* lithium hexafluoroferrate (space group C2): r²SCAN+U formation energy -3.0 eV per atom
* Li4IrO4 (space group I4/m): DFT-r2SCAN calculated density 5.03 g/cc, energy relative to competing phases 23 meV per atom, atomization energy per atom 4.44 eV per atom
* K3LiTi4O10 (space group Cm): r²SCAN+rVV10 atomic volume 13 Å^3/atom
* CeTiGeH (space group P4/nmm): DFT-PBE atomic volume 17 Å^3/atom
* V3BrCl5 (space group P31m): DFT-r2SCAN net spin moment 0.0 μB/atom
* La4Bi3 (space group I-43d): DFT-r2SCAN net spin moment 0.4 μB/atom
* Pt6CuBe (space group Fm-3m): DFT-r2SCAN calculated density 18.20 g/cc, energy relative to competing phases 88 meV per atom, atomization energy per atom 5.42 eV per atom, N(EF) 0.72 per eV per atom
* BaCaCu (space group Cmcm): DFT-r2SCAN atomic volume 36 Å^3/atom
* NaBeP (space group P4/nmm): r²SCAN+rVV10 calculated density 2.24 g/cc, energy relative to competing phases 20 meV per atom, atomization energy per atom 3.42 eV per atom
* AgScTe2 (space group R-3m): DFT-r2SCAN net spin moment 0.0 μB/atom
* lithium cuprate (space group Immm): DFT-r2SCAN spin polarisation of the current along its most favourable direction 0.0 %, largest altermagnetic band splitting 0.00 eV, average altermagnetic (AM) splitting of opposite-spin bands 0.000 eV
* GdTeI6 (space group P1): DFT-r2SCAN net spin moment 0.9 μB/atom
* manganese orthosilicate (space group I-42d): DFT-r2SCAN calculated density 3.92 g/cc, energy relative to competing phases -13 meV per atom, atomization energy per atom 5.63 eV per atom [experimental value: Mn2SiO4 (tephroite, Pnma): density 4.043 g/cm³]
* CuVO3 (space group C2/m), no spin: DFT-r2SCAN calculated density 4.94 g/cc, atomization energy per atom 5.29 eV per atom
* LuCmO3 (space group R3c): DFT-HSE06 computed Eg 4.8 eV
* antimony trioxide (space group Ama2): DFT-PBE net spin moment 0.0 μB/atom